Computed values

With r2SCAN, we obtain for an O atom (of a hydroxyl; neighbours Ga at 1.87 Å (which has 4 O), In at 2.19 Å (6 O), In at 2.60 Å (5 O); H at 0.993 Å; 0.99 Å from the defect) at interstitial H (charge +1; as a hydroxyl; nearest metals Ga at 2.3 Å, Ga at 2.6 Å, In at 2.7 Å, Ga at 2.9 Å and Ga at 3.1 Å) in amorphous InGaZnO4 with a low mass density of 4.75 g cm⁻³ (remark: not checked against measurements; a learned potential made the glass; includes a lasting rearrangement of the glass; without the cell's charged background, about 0.2 eV higher per unit of positive charge; with the core hole its sign may differ) an initial-state chemical shift of the O 1s binding energy from its mean in the defect-free film of 1.01 eV and an initial-state ΔBE(O 1s) vs. the same atom without the defect of 1.12 eV.
Calculations on Ta in place of one Nb atom 1.2 Å below the Si-terminated NbSi2(10-12) surface with r2SCAN+rVV10 on rescaled rev-vdW-DF2 geometries (remark: the same calculation in rev-vdW-DF2 missed its lab check on pure metals) yield an energy to replace one niobium atom with tantalum using the elemental solids as reservoirs of 0.26 eV and a segregation energy relative to the equivalent site 4.1 Å below the surface (negative if this site is favored) of 0.04 eV.